Simulation summary

formula  space group  method  remark  energy relative to the composition-weighted average of InAs and GaAs in their Fm3̄m forms [meV/atom]
ordered In₀.₂₅Ga₀.₇₅As  Pm3̄m, No. 221  r2SCAN  doubtful: the cell and its end members may not have kept one structure  35.68